Within rev-vdW-DF2//r²SCAN+rVV10, the reaction ZrI2* + F* + HI(g) → ZrI3* + HF(g) at a top Zr atom (originally bonded to 6 F; already out on the surface, 6.4 Å from its lattice site) on F-terminated m-ZrO2(-111) (18.0 F nm⁻²) (in a rebuilt form of the surface, 1.33 nm² cell) (remark: not checked against measurements; a state may be metastable; the surface has many rebuilt forms, and lower ones may exist; the surface is metastable, as it has a lower form) is found to have a reaction energy of the ligand's uptake of 0.37 eV.